DFT results

ScHfRu2 (P4/mmm), (110) surface, 6.8 Å film / DFT-PBEsol / work function φ: 4.53 eV
orthorhombic WNb (Cmmm), (100) surface, 9.6-Å-thick slab / DFT (LDA) / work function φ: 4.17 eV